First-principles data

| Compound | Symmetry | Theory | Remark | ΔH_mix relative to Sc3Ga2AlN6 (Cm) and Sc3B2AlN6 (Cm) [meV/atom] |
|---|---|---|---|---|
| AlBGaN6Sc3 | Cm | GGA-PBE | doubtful: it includes the strain energy of another functional's geometry | 32.67 |